Computed values

- diamond cubic Si (space group Fd-3m), B on Si's site next to In on Si's site, charge -1, spin 1/2, about C3v symmetry, nucleus: Si with 1 B at 2.04 Å and 3 Si at 2.39 Å, 2.04 Å from the atom with the most spin, mean of 3 alike: HSE06 (remark: the isotropic part lacks core polarization) isotropic ²⁹Si hyperfine parameter A_iso 17.5 MHz, anisotropic part b of the silicon-29 hyperfine interaction (where A∥ = a + 2b) -0.99 MHz
- 4H-SiC, C–H defect pair (C_Si–H_i), 4H polytype, charge 0, spin 1/2, on the hexagonal site of Si, about Cs symmetry, nucleus: Si with 4 C at 1.88 to 1.90 Å, 2.62 Å from the atom with the most spin, mean of 2 alike: HSE06 (remark: the isotropic part lacks core polarization) isotropic ²⁹Si hyperfine parameter A_iso -61.3 MHz, anisotropic part b of the silicon-29 hyperfine interaction (where A∥ = a + 2b) -3.47 MHz
- β-Si3N4, Si–O defect pair (Si_N–O_i), charge 0, spin 1/2, on the N site with 3 Si at a mean 1.74 Å, about C1 symmetry, nucleus: Si with 4 N at 1.71 to 1.74 Å, 3.44 Å from the atom with the most spin: r2SCAN on HSE06 geometries (remark: this charge is never the stable one; the isotropic part lacks core polarization) isotropic ²⁹Si hyperfine parameter A_iso -5.66 MHz, anisotropic part b of the silicon-29 hyperfine interaction (where A∥ = a + 2b) -0.40 MHz
- alpha-quartz SiO2 (space group No. 154), substitutional Cr on the Si site, charge 0, spin 1, about C2 symmetry, nucleus: Si with 4 O at 1.61 to 1.62 Å, 3.13 Å from the atom with the most spin, mean of 2 alike, the higher in isotropic coupling's size of 2 such: r2SCAN on HSE06 geometries (remark: the isotropic part lacks core polarization) isotropic ²⁹Si hyperfine parameter A_iso -5.97 MHz, anisotropic part b of the silicon-29 hyperfine interaction (where A∥ = a + 2b) -0.83 MHz